DFT results

Crystal; Space group; System; Method; Remark; Result
NaCN; Cc, No. 9; at 0.5 GPa; optPBE-vdW; doubtful; hole mass (harmonic mean over directions) 3.107 m_e
NaRhS₂; R3̄m, No. 166; -; LDA; -; hole mass (harmonic mean over directions) 1.325 m_e
C₉H₁₁ClN₂O; P1̄, No. 2; -; HISS; doubtful; hole mass (harmonic mean over directions) 1.756 m_e
La₂S₂HF; P6̄m2, No. 187; -; TASK; -; hole mass (harmonic mean over directions) 1.065 m_e
CsK₂Au₃Sb₂; R3̄m, No. 166; -; r²SCAN; -; "hole mass (harmonic mean over directions) 0.388 m_e; median energy of the optical transitions 3.046 eV"
CaPbTe₂; P4/mmm, No. 123; on the lattice of CaSnTe2; vdW-DF-cx; -; "hole mass (harmonic mean over directions) 0.112 m_e; Poisson's ratio (Hill average) 0.286; longitudinal speed of sound in a polycrystal 3.405 km/s; transverse speed of sound in a polycrystal 1.862 km/s; elastic Debye temperature 194.7 K"
SrAl2S4; I422; -; GGA-PBEsol; doubtful; hole mass (harmonic mean over directions) 1.338 m_e
CaZnPH; R-3m; -; GGA-PBEsol; -; "hole mass (harmonic mean over directions) 0.264 m_e; shear modulus (Hill average) 49.94 GPa; Young's modulus (Hill average) 119.7 GPa; elastic constant C11 147.8 GPa; elastic constant C12 39.27 GPa"